Computed values

## AuNaKP (P2$_{1}$/m)
r2SCAN+rVV10 results
electron mass (along b): 0.088 m_e
electron mass (at 2° from c): 0.56 m_e
electron mass (at 2° from the normal to the bc plane): 0.75 m_e

## USc$_{2}$Cs$_{2}$Se$_{6}$ (C2/m)
r2SCAN+rVV10 results
electron mass (along a): 7.0 m_e
electron mass (along b): 17 m_e

## KSbPo$_{2}$ (C2/c)
r2SCAN+rVV10 results
electron mass (at 10° from a): 0.18 m_e
electron mass (along b): 0.35 m_e
electron mass (at 10° from the normal to the ab plane): 1.9 m_e

## BaCaSe2 (P4/nmm)
r2SCAN+rVV10 results
electron mass (in the ab plane): 0.31 m_e
electron mass (along c): 4.5 m_e

## LaCaSbTe (R3m)
r2SCAN+rVV10 results
electron mass (in the ab plane): 0.33 m_e
electron mass (along c): 0.31 m_e

## TaNaSeS (P6$_{3}$mc)
r²SCAN results
electron mass (in the ab plane): 0.71 m_e
electron mass (along c): 0.37 m_e

## Co(H$_{2}$SeO$_{3}$)$_{2}$Cl$_{2}$·2H$_{2}$O (P2$_{1}$/c)
r2SCAN+U+rVV10 results
electron mass (along b): 9.4 m_e
electron mass (at 12° from a): 21 m_e

## MoO$_{2}$ICl (Cc)
r2SCAN+rVV10 results
electron mass (along c): 0.26 m_e
electron mass (normal to the bc plane): 2.1 m_e
electron mass (along b): 12 m_e

## C$_{7}$H$_{6}$O$_{2}$ (P2$_{1}$/c)
r2SCAN+rVV10 results
electron mass (along c): 8.4 m_e
electron mass (along b): 20 m_e

## C$_{15}$H$_{10}$BrClO (P$\bar{1}$)
r2SCAN+rVV10 results
electron mass (at 11° from [1−10]): 2.5 m_e
electron mass (at 23° from [110]): 12 m_e

## Sr$_{2}$HgB$_{2}$O$_{6}$ (C2/m)
r²SCAN results
electron mass (along b): 0.39 m_e
electron mass (at 11° from c): 0.50 m_e
electron mass (at 11° from the normal to the bc plane): 1.1 m_e

## BaV2F7 (P21/c)
r2SCAN+U results
electron mass (along b): 33 m_e

## Zn2(AsO4)(OH) (Pnnm)
r²SCAN results
electron mass (along c): 0.35 m_e
electron mass (along b): 0.37 m_e
electron mass (along a): 0.40 m_e

## C$_{5}$H$_{7}$ClN$_{2}$O$_{3}$S (P2$_{1}$/c)
r2SCAN+rVV10 results
electron mass (along c): 5.5 m_e
electron mass (along b): 9.2 m_e

## Ga2VMoO6 (C2/c)
r2SCAN+U results
electron mass (along b): 13 m_e
electron mass (at 28° from the normal to the ab plane): 27 m_e
electron mass (at 7° from [10−1]): 34 m_e

## Zr$_{2}$Br$_{3}$Cl (Pmn2$_{1}$)
r2SCAN+rVV10 results
electron mass (along a): 0.35 m_e
electron mass (along b): 16 m_e
electron mass (along c): 19 m_e